Cd2SeS (space group P-4m2) was studied in MACE-MPA-0 (machine-learned potential), where its volume per atom equals 28.2 Å3/atom.